Calculated properties

formula & space group & case & method & result \\
\hline
RuNiAl6 & P-6m2 & - & DFT-LDA & unit cell dimension a 4.177 Å; length of lattice vector c 7.622 Å; density 4.638 g cm⁻³; average nearest-neighbour interatomic distance 2.454 Å; shortest interatomic distance d$_{min}$ 2.412 Å \\
rhombohedral ordered Mg$_{0.5}$Zn$_{0.5}$O & R$\bar{3}$m & nitrogen-on-oxygen substitution, -1.5% biaxial strain in the (0001) plane (cubic {111}), 1 in 26 substituted & DFT (PBEsol) & total spin moment per cell 1 μ_B; max. atomic spin moment m$_{s}$ 0.376 μ_B \\